Computed values

HSE gives a disordered solid solution of Co0.5Ni0.5TiO3 (space group #148) a calculated band gap of 3.7 eV.